Calculated properties

* O-site C near the a-HfO2/a-InGa3Zn2O8 interface, in the amorphous HfO2, 0.1 Å away from interface 1: TASK (remark: one site in one model; a metastable level in HSE06; the same calculation in HSE06 missed its lab check) transition level above valence band of amorphous InGa3Zn2O8 (-1/-2) 2.26 eV
* C on O's site with added H near the interface of amorphous Al2O3 on amorphous InGa3Zn2O8, 1.0 Å into the amorphous InGa3Zn2O8 from interface 1: r2SCAN meta-GGA (remark: one site in one model; a metastable level in HSE06; the glass itself may hold the carrier; includes a wider rearrangement of the stack; the same calculation in HSE06 missed its lab check) transition level above valence band of amorphous InGa3Zn2O8 (0/-1) 1.37 eV